Task: estimate the DFT (LDA) result for ScAlN2 (P4/mmm).
Answer: volume per atom 9.7 Å³/atom